DFT results

r2SCAN meta-GGA predicts that Ti3Sn7O20 (space group Cmmm) has a rms displacement at 298 K (O, a) of 0.076 Å, a rms displacement at 298 K (O, b) of 0.078 Å and a rms displacement at 298 K (O, c) of 0.064 Å.
HSE06 with spin–orbit coupling gives electron transport in double perovskite Ba2ZnMoO6 a highest power factor over relaxation time (300 K) of 16 ×10¹⁰ W/(m K² s), a highest power factor over relaxation time (600 K) of 37 ×10¹⁰ W/(m K² s) and a highest power factor over relaxation time (900 K) of 46 ×10¹⁰ W/(m K² s).